DFT results

According to harmonic transition-state theory on rev-vdW-DF2, the dissociation of adsorbed SiH₂OH into adsorbed SiH₂ and OH on the Si-terminated (112) surface of tetragonal MoSi₂ (remark: this method missed its lab check on barriers) has a log₁₀ of the forward rate constant kf (s⁻¹) at 200 °C of 12.0, a log₁₀ of the forward rate constant kf (s⁻¹) at 300 °C of 12.2, a log₁₀ of the forward rate constant kf (s⁻¹) at 400 °C of 12.3 and a log10 of the reverse reaction rate per site in s⁻¹ at unit coverages and 300 °C of 8.3. At the DFT-r2SCAN level, strontium-doped ZrO₂ in the polar Pca2_1 phase, Sr on 3.12% of cation sites with compensating V_O on 1.56% of O sites (ε = +1% (biaxial), (001) film, Zr₃₁SrO₆₃ SQS supercell, uniform P reversal, oxygen moving across the cation planes via a Pbcm structure) (remark: the same calculation in r2SCAN+rVV10 missed its lab check; real films switch at far lower fields) shows a theoretical intrinsic coercivity from the steepest slope of the polarization-reversal path, forward of 15.3 MV/cm and an intrinsic coercive field from the maximum slope of the switching path, backward of 15.2 MV/cm. At the harmonic transition-state theory on RPBE//rev-vdW-DF2 level, Mo–Cl bond cleavage in adsorbed MoCl, leaving Mo* and Cl*, on Mo₅Si₃(110) with Si termination shows a log₁₀ of the forward rate constant kf (s⁻¹) at 200 °C of -4.8, a log₁₀ of the forward rate constant kf (s⁻¹) at 300 °C of -1.8, a log₁₀ of the forward rate constant kf (s⁻¹) at 400 °C of 0.2 and a log10 of the reverse reaction rate per site in s⁻¹ at unit coverages and 300 °C of 5.8. According to PBE0-D3(BJ)/SMD//B3LYP-D4, the aqueous cleavage of the Si-Si bond of SiH2-SiH2 in the ring SiH2(SiH2)4 (a cluster model of amorphous silicon) by F⁻ (3 additional explicit H₂O, etchant at 1 mol L⁻¹, associative reaction path) (remark: this method missed its lab check; no saddle was found, so a constrained structure stands in for it; in ωB97M-V/SMD it lies below a neighboring minimum, so is no barrier from that side) has a relative Gibbs energy of TS2 (Si-Si cleavage, 25 °C, separated reactants = 0) of 78.8 kJ/mol and a free energy of the Si–O bond-forming transition state TS3 relative to the isolated reactants at 25 °C of 81.9 kJ/mol.